{"formula": "Si2CN4", "sg": "No. 41", "case": "Ti(C) center", "xc": "DD-RSH-CAM", "d_min(Ti–N), q = -2 [Å]": 1.74, "distance of the Ti atom from the lattice site, charge -2 [Å]": 1.20, "d_min(Ti–N), q = -3 [Å]": 1.84, "distance of the Ti atom from the lattice site, charge -3 [Å]": 1.12, "d_min(Ti–N), q = -4 [Å]": 1.77, "distance of the Ti atom from the lattice site, charge -4 [Å]": 1.22}